Computed values

[r2SCAN+rVV10] BaSr2As6 [Cmmm]: states at the Fermi level per eV per atom of its element (Ba 5d) = 0.29, states at the Fermi level per eV per atom of its element (Sr 4d) = 0.14, states at the Fermi level per eV per atom of its element (As 4s) = 0.018, states at the Fermi level per eV per atom of its element (As 4p) = 0.31
[r2SCAN+rVV10] Sr6IrCu [C2/m, No. 12]: states at the Fermi level per eV per atom of its element (Sr 4d) = 0.57, states at the Fermi level per eV per atom of its element (Ir 5d) = 0.14, states at the Fermi level per eV per atom of its element (Cu 3d) = 0.026
[r²SCAN] BiCuS [Pnma, No. 62]: states at the Fermi level per eV per atom of its element (Bi 6s) = 0.001, states at the Fermi level per eV per atom of its element (Bi 6p) = 0.035, states at the Fermi level per eV per atom of its element (Cu 3d) = 0.019, states at the Fermi level per eV per atom of its element (S 3p) = 0.029
[r²SCAN] SrCuSn [Imm2, No. 44]: states at the Fermi level per eV per atom of its element (Sr 4d) = 0.35, states at the Fermi level per eV per atom of its element (Cu 3d) = 0.12, states at the Fermi level per eV per atom of its element (Sn 5s) = 0.020, states at the Fermi level per eV per atom of its element (Sn 5p) = 0.58
[r2SCAN+U] Ce3PuO7 [Cmcm]: states at the Fermi level per eV per atom of its element (Ce 5d) = 0.025, states at the Fermi level per eV per atom of its element (Ce 4f) = 3.77, states at the Fermi level per eV per atom of its element (Pu 6d) = 0.046, states at the Fermi level per eV per atom of its element (Pu 5f) = 0.20, states at the Fermi level per eV per atom of its element (O 2p) = 0.028
[r²SCAN] Fe2Co3Ga [P-3m1]: states at the Fermi level per eV per atom of its element (Fe 3d) = 0.076, states at the Fermi level per eV per atom of its element (Co 3d) = 0.17, states at the Fermi level per eV per atom of its element (Ga 4s) = 0.036, states at the Fermi level per eV per atom of its element (Ga 4p) = 0.20
[r²SCAN] Ca2MgGaN [P4/mmm, No. 123]: states at the Fermi level per eV per atom of its element (Ca 3d) = 0.37, states at the Fermi level per eV per atom of its element (Ga 4s) = 0.016, states at the Fermi level per eV per atom of its element (Ga 4p) = 1.47, states at the Fermi level per eV per atom of its element (N 2p) = 0.39
[r2SCAN+rVV10] LaRhBi2 [C2/c, No. 15]: states at the Fermi level per eV per atom of its element (La 5d) = 0.69, states at the Fermi level per eV per atom of its element (La 4f) = 0.077, states at the Fermi level per eV per atom of its element (Rh 4d) = 0.64, states at the Fermi level per eV per atom of its element (Bi 6s) = 0.026, states at the Fermi level per eV per atom of its element (Bi 6p) = 0.36
[r2SCAN+rVV10] CaMnIn4Se8 [R3m]: states at the Fermi level per eV per atom of its element (Ca 3d) = 0.012, states at the Fermi level per eV per atom of its element (Mn 3d) = 0.12, states at the Fermi level per eV per atom of its element (In 5s) = 0.007, states at the Fermi level per eV per atom of its element (In 5p) = 0.003, states at the Fermi level per eV per atom of its element (Se 4p) = 0.047
[r²SCAN] Pd3PtIn4 [R3, No. 146]: states at the Fermi level per eV per atom of its element (Pd 4d) = 0.17, states at the Fermi level per eV per atom of its element (Pt 5d) = 0.24, states at the Fermi level per eV per atom of its element (In 5s) = 0.086, states at the Fermi level per eV per atom of its element (In 5p) = 0.28
[r²SCAN] YZrFe8B2 [P6/mmm, No. 191]: states at the Fermi level per eV per atom of its element (Y 4d) = 0.26, states at the Fermi level per eV per atom of its element (Zr 4d) = 0.75, states at the Fermi level per eV per atom of its element (Fe 3d) = 0.49, states at the Fermi level per eV per atom of its element (B 2p) = 0.22
[r²SCAN] VGa2Al [I-4m2, No. 119]: states at the Fermi level per eV per atom of its element (V 3d) = 0.55, states at the Fermi level per eV per atom of its element (Ga 4s) = 0.00, states at the Fermi level per eV per atom of its element (Ga 4p) = 0.018, states at the Fermi level per eV per atom of its element (Al 3p) = 0.016